First-principles data

1. TeAsI (space group C2/m, monoclinic): HSE06+D3 shortest distance from Te to another atom 2.630 Å